1. hydrogen substituting for oxygen (H_O) in a-InGaZnO4 at a low density of 5.24 g/cm³, charge 0, with H bonded to Ga at 1.53 Å, Zn at 2.08 Å, and 2.12 Å from the nearest O: r²SCAN (remark: a learned potential made the glass) Bader charge of H -0.42 e